DFT results

low-density a-InGaZnO4 model with ρ = 4.75 g·cm⁻³, O atom (bonded to 1 In and 2 Ga at 1.81 to 2.07 Å), defect-free, quenched sample 4 by DFT (r2SCAN) (remark: such values missed their lab check; a learned potential made the glass) -> ¹⁷O quadrupole coupling constant (C_Q) 6.03 MHz, EFG asymmetry parameter η 0.05